Computed values

| crystal | space group | case | theory | result |
|---|---|---|---|---|
| ordered Cs₀.₅Rb₀.₅Br | P4/mmm | - | r²SCAN+rVV10 shifted to the HSE06 gap | onset of direct absorption at 1 per μm 5.68 eV; calculated onset above band gap 0.09 eV; onset of direct absorption at 10 per μm 6.18 eV; direct absorption at 589 nm 0.00 per μm; efficiency of an ideal solar cell 0.5 μm thick by direct absorption 0.0 % |
| ErMn2Si2 | I4/mmm | - | r2SCAN meta-GGA | energy of formation -0.64 eV/atom |
| Yb5O4(SeO3)2Cl3 | C2/m | - | HSE06 hybrid DFT | calculated band gap 3.92 eV |
| C₁₁H₁₀BrNO₂ | P2₁ | - | r²SCAN+rVV10 | electron mass (along a) 2.4 m_e; electron mass (along b) 7.1 m_e |
| Fr5Br4Cl | Immm | - | r²SCAN+rVV10 shifted to the HSE06 gap | onset of direct absorption at 1 per μm 5.15 eV; calculated onset above band gap 0.14 eV; onset of direct absorption at 10 per μm 6.01 eV; direct absorption at 589 nm 0.00 per μm; efficiency of an ideal solar cell 0.5 μm thick by direct absorption 0.0 % |
| Ba₃In₂ | P4₃2₁2 | - | r2SCAN meta-GGA | electrons per atom (filled shells, Ba 5p) 6.0; band centre from the Fermi level (filled shells, Ba 5p) -14.31 eV; electrons per atom (filled shells, In 5s) 1.5; band centre from the Fermi level (filled shells, In 5s) -4.94 eV; electrons per atom (filled shells, In 5p) 3.1; band centre from the Fermi level (filled shells, In 5p) -0.95 eV |
| ordered Ba₀.₅Ca₀.₅ | P4/nmm | - | r2SCAN meta-GGA | shear modulus 6.2 GPa; Young's modulus 15.6 GPa; Poisson ratio 0.26; density 2.68 g/cm³; hydrostatic bulk modulus 11.0 GPa; universal anisotropy index 3.7 |
| Fr₂FeF₆ | I4/mmm | - | r²SCAN+U | volume 21.4 Å³/atom |
| Sr₂Ni₁₂Ge₇ | P-6 | - | r2SCAN meta-GGA | electrons per atom (filled shells, Ni 3d) 8.9; band centre from the Fermi level (filled shells, Ni 3d) -1.99 eV; electrons per atom (filled shells, Ge 4s) 1.5; band centre from the Fermi level (filled shells, Ge 4s) -9.35 eV; electrons per atom (filled shells, Ge 4p) 3.2; band centre from the Fermi level (filled shells, Ge 4p) -3.80 eV |
| Sr₂Mg₁₇ | R-3m | - | r2SCAN meta-GGA | colour CIELAB (L*) 93; colour CIELAB (a*) -1; colour CIELAB (b*) 0.00; colour CIELAB (C*) 1 |
| double perovskite Cs₂NaBiF₆ | - | - | r²SCAN shifted to the HSE06 gap | refractive index at long wavelengths 1.59; electronic permittivity 2.54; refractive index at 589 nm 1.61; Abbe number 49; onset of direct absorption at 1 per μm 6.68 eV; calculated onset above band gap 0.22 eV |
| Ba₄Fe₂S₄I₅ | I4/m | - | r²SCAN+rVV10 | bulk modulus 31 GPa |
| (ClO2)NbF6 | Pmmn | - | r²SCAN+rVV10 | mean Bader basin volume (Nb) 8.5 Å³; mean Bader basin volume (Cl) 9.9 Å³; mean Bader basin volume (O) 15.8 Å³; mean Bader basin volume (F) 15.4 Å³ |
| Mg₂ZrPd₂ | Cmmm | - | r2SCAN meta-GGA | colour CIELAB (L*) 79; colour CIELAB (a*) 2; colour CIELAB (b*) 4; colour CIELAB (C*) 5 |
| Au₇P₁₀I | P-31m | - | r2SCAN meta-GGA | mean Bader basin volume (Au) 24.6 Å³; mean Bader basin volume (P) 16.6 Å³; mean Bader basin volume (I) 37.4 Å³ |
| YPtP | P63/mmc | - | r2SCAN meta-GGA | bulk modulus 137 GPa |
| InPuO₄ | Cmmm | - | r²SCAN+U | mean Bader basin volume (In) 11.9 Å³; mean Bader basin volume (Pu) 14.9 Å³; mean Bader basin volume (O) 13.8 Å³ |
| U2Np3ScP6 | C2/m | - | r2SCAN meta-GGA | volume 22.9 Å³/atom |
| UPu₂S₅ | Pnma | - | HSE06 hybrid DFT | calculated least direct gap 1.29 eV |
| Cr₂Ni₁₃ | P-1 | - | r2SCAN meta-GGA | magnetisation 0.49 T; spin polarisation at Fermi level -53 % |
| ZrNi2Al5 | I4/mmm | - | r2SCAN meta-GGA | volume 14.5 Å³/atom |
| Sc₂OsGa | P4/mmm | 189Os Mössbauer effect | r2SCAN meta-GGA | isomer shift against a source of ¹⁸⁹Ir (Os) -0.98 mm/s |
| Ba₂Pt₃CuGe₄ | P-4m2 | - | r2SCAN meta-GGA | interband ε2 (3 eV) 6.7; interband ε2 (5 eV) 7.2 |
| Li₂CaSnBr₆ | R3 | - | r²SCAN + spin-orbit coupling | valence spin splitting 60 meV; conduction spin splitting 20 meV; conduction spin splitting coefficient α 0.27 eV Å |
| CsAu(IO₃)₄ | C2 | - | r2SCAN meta-GGA | bulk modulus 19 GPa |
| MnPt₆Ga | P4/mmm | - | r2SCAN meta-GGA | log moment slope with log volume 0.61; hydrostatic bulk modulus 232 GPa |
| AgGaGeSe₄ | I-4 | - | r²SCAN+rVV10 shifted to the HSE06 gap | refractive index at long wavelengths 2.74; electronic permittivity 7.53; refractive index at 589 nm 3.10; birefringence at long wavelengths 0.024; birefringence at 589 nm 0.049; onset of direct absorption at 1 per μm 2.25 eV |
| La2MgAu4Al3 | P-4m2 | - | r2SCAN meta-GGA | mean Bader charge (La) 1.60 e; mean Bader charge (Mg) 1.52 e; mean Bader charge (Au) -2.30 e; mean Bader charge (Al) 1.50 e |
| pyrite-type PdN2 | Pa-3 | - | r2SCAN meta-GGA | permittivity at 633 nm (ε1) -8.0; permittivity at 633 nm (ε2) 10 |
| Ti2Rh3Sn2 | R3m | 119Sn Mössbauer spectrum | r2SCAN meta-GGA | mean isomer shift against CaSnO3 or SnO2 1.41 mm/s |
| Na₅PuS₅ | C2/m | - | r2SCAN meta-GGA | sizes of spin moments (with spin-orbit coupling, Pu) 3.28 μB |
| Ga₃Sn | Fm-3m | - | r2SCAN meta-GGA | calculated band gap with spin-orbit coupling 0.00 eV |